Computed values

At the DFT-PBEsol level, Hf11N12 (P-1) shows a shear elastic modulus of 176 GPa and a modulus of elasticity in tension of 433 GPa.